First-principles data

When a free-standing (111) film of 5 cation layers cut from polar orthorhombic (Pca21) ZrO2 (polar axis c, with 2 H2O taken up on each face and 1 × (H⁺ taken off on the positive face and H⁺ added on the negative face) per 46 Å² cell) is calculated with r2SCAN+rVV10 (remark: not checked against measurements), the interlayer relaxation between cation layers 1 and 2 relative to the bulk (numbered from the positive polar surface) is 0.0 %, the interlayer relaxation between cation layers 2 and 3 relative to the bulk (numbered from the positive polar surface) is -0.3 %, the interlayer relaxation between cation layers 3 and 4 relative to the bulk (numbered from the positive polar surface) is -0.1 % and the interlayer relaxation between cation layers 4 and 5 relative to the bulk (numbered from the positive polar surface) is 0.0 %.

We ran rev-vdW-DF2 on interstitial chlorine just below the silicon-terminated (111) surface of CoSi₂ (2.0 Cl nm⁻², minimum-energy site for 2.58 Å ≤ depth ≤ 5.16 Å) (remark: this method missed its lab check on pure metals; the thin clean slab is slightly more stable with its upper planes slid; a whole plane shifted sideways, so it may depend on the slab's size) and found that its reaction energy for HCl(g) → Cl(absorbed) + ½ H₂(g) (negative if exothermic) is 4.80 eV and its energy relative to the adsorbed state Cl* is 5.76 eV.

We ran ωB97M-V//ωB97X-D3(BJ) on the gas-phase dissociation TeCl → Te + Cl (remark: not checked against measurements) and found that its bond dissociation energy D_0 is 2.66 eV.

When a Ga atom (neighbours O at 1.83, 1.83, 1.97 and 2.23 Å; H at 1.70 Å; nearest metal In at 2.94 Å; 1.7 Å from the defect) at an O vacancy holding one H (charge +1; as H on metal; the missing O was bonded to 2 In and 1 Ga; nearest metals Ga at 1.9 Å, In at 2.1 Å, In at 2.7 Å, In at 3.5 Å and In at 3.6 Å) in amorphous InGaZnO₄ (a-InGaZnO₄) is calculated with r2SCAN ΔSCF (remark: not checked against measurements; a learned potential made the glass; without the cell's charged background, about 0.2 eV higher per unit of positive charge), the Ga 2p binding energy relative to the average for gallium in the defect-free film is 0.18 eV.